DFT-HSE06 gives trigonal BaSr2Te3 (P-3m1) a computed energy gap of 2.38 eV. CHGNet 0.3.0 (machine-learned potential) predicts that monoclinic Ru2Co2Ni (P2/m) has an average volume per atom of 12.3 Å³ per atom. HISS predicts that orthorhombic V5Pt (Cmmm) has a lowest ω_opt(Γ) (< 0 if imaginary) of 144.7 cm^-1. DFT-PBEsol predicts that tetragonal Sr3Ga2O6 (I4/mmm) has a bulk modulus K of 122 GPa. AM05+U gives monoclinic Fr2CuAgSO3 (Cm) (remark: doubtful: the cell and its end members may not have kept one structure) a mixing energy relative to Fr2CuAgO4 and Fr2CuAgS4 in the Amm2 structure of 44.09 meV/atom. DFT-PBEsol gives orthorhombic ScHf4Ti (Amm2) (remark: without LO-TO splitting) a highest phonon wavenumber at q = 0 (without LO–TO splitting) of 228 cm^-1. vdW-DF2 predicts that cubic MgTlInZnF6 (F-43m) has an ω_max(Γ) of the simulation cell of 428.2 cm^-1 and a mixing energy relative to MgTl2ZnF6 and MgIn2ZnF6 in the Fm-3m structure of -0.136 meV/atom. rev-vdW-DF2 gives trigonal Ag3HF2 (P-3m1) a computed energy gap of 0.00 eV. r2SCAN+SOC predicts that monoclinic HfZr2C2 (C2/m) has an average volume per atom of 15.4 Å³ per atom. DFT-r2SCAN gives AgPt (P4/nmm) a density of states within about 0.2 eV of the Fermi energy of 0.786 states/eV per atom, a mean Fermi velocity ⟨vF⟩ of 4.437 10⁵ m/s, a G_Hill of 53.63 GPa, a Young's modulus (Voigt–Reuss–Hill average) of 145.5 GPa, an elastic modulus C11 of 287.2 GPa and an elastic modulus C12 of 94.14 GPa. PET-MAD-S 1.6 (machine-learned potential) predicts that monoclinic TaReMoP3 (Cm) has a bulk modulus K of 209 GPa. PET-OMAD-S (machine-learned potential) gives InAl2As3 (Pmn21) a G_Hill of 31.37 GPa, a Young's modulus (Voigt–Reuss–Hill average) of 80.50 GPa, a Poisson's ratio (Voigt–Reuss–Hill average) of 0.283, a Vickers hardness (empirical model) of 4.737 GPa, a longitudinal acoustic velocity (polycrystalline average) of 4.832 km s⁻¹ and a transverse wave speed cT in a polycrystalline solid of 2.658 km s⁻¹.